Computed values

compound	system	method	shortest distance from the molecule's C to the surface's Mo [Å]	height of the precursor's In above the undisturbed layer's top heavy atom [Å]	net Bader charge of the adsorbed molecule [e]
bare (110) face of molybdenum	trimethylindium adsorbed on a full inhibitor layer of (dimethylamino)trimethylsilane (bound by SiMe3(NMe2) → SiC5H14N* + ½ H2; 2.0 per nm²), less one molecule per cell,, slab cell with a surface area of 1.54 nm²	r2SCAN+rVV10	2.70	-0.3	-0.06